When the (100) YPd₂Sn₂ surface [#129] (4.4 Å film) is calculated with rev-vdW-DF2, the average DOS within approximately ±0.2 eV of the Fermi level is 0.647 states/eV per atom.
When a V_{Te}⁰ center in AuTeH [#2] (36-atom cell, from the pure elements) is calculated with rVV10, the E_form is 1.59 eV.
When Hf2TeSeH2I2 [Pm] is calculated with PBE0-1/3, the calculated E_g is 3.23 eV.
When a Fe_{Cu} center in CoAg₂Cu [#25] (1 in 8) is calculated with r²SCAN (remark: doubtful: the cells may be in different spin or electronic states, so their differences needn't come from the stated change), the substitutional energy is -0.23 eV.
We ran SG4 on the (010) Cs₂LiSb surface [#63] (13.1 Å film) and found that its ionisation energy is 2.29 eV.
When a free-standing 2D crystal of Ta₄WSe₁₀ [#8] (1 layer) is calculated with r2SCAN+SOC, the work function Φ is 5.40 eV.
When an As_{Se} center in AuGaSe₂ [#84] (1 in 16) is calculated with HISS, the calculated HOMO-LUMO gap is 1.842 eV, the total magnetic moment per cell is 1 μB and the highest spin magnetic moment among all atomic sites is 0.373 μB.
When a V_{Te}⁰ center (site 2 of 3) in HfPt₃Se₅Te₃ [#156] (36-atom cell) is calculated with r²SCAN, the average DOS within approximately ±0.4 eV of the Fermi level is 0.361 states/eV per atom.
When CsKTeSe [#156] is calculated with HSE06, the hole effective mass (harmonic mean over directions) is 1.940 mₑ.
We ran AM05 on half-Heusler ZrNiBi and found that its average DOS within approximately ±0.4 eV of the Fermi level is 0.686 states/eV per atom.
We ran r²SCAN on CsH [#187] and found that its lattice parameter a is 4.314 angstrom and its lattice parameter c is 3.935 angstrom.
When a neutral C vacancy (site 4 of 6) in VSiC2 [P3m1] (48-atom cell) is calculated with r²SCAN, the average DOS within approximately ±0.4 eV of the Fermi level is 0.391 states/eV per atom.
We ran WC on TiTaSn4 [I4/mcm] and found that its average DOS within approximately ±0.4 eV of the Fermi level is 0.661 states/eV per atom.
When the (112̄0) In₂CoNiSb₂ surface [#160] (8.7 Å film) is calculated with PBEsol, the average DOS within approximately ±0.2 eV of the Fermi level is 0.627 states/eV per atom.
When the (112̄0) NaNiO₆I surface [#149] (7.4 Å film) is calculated with PBEsol, the highest spin magnetic moment among all atomic sites is 0.860 μB.
When a Ni_{Cu} center (site 1 of 4) in PdAu₂Cu₄Sn₅ [#156] (1 in 12) is calculated with vdW-DF-cx (remark: doubtful: it includes the strain energy of another functional's geometry), the substitutional energy is -0.57 eV.